| Compound | Symmetry | Case | Theory | Isomer shift against Ir metal (Ir) [mm/s] |
|---|---|---|---|---|
| LaIrB | Cmce, #64 | 193Ir Mössbauer spectrum | r2SCAN | 1.73 |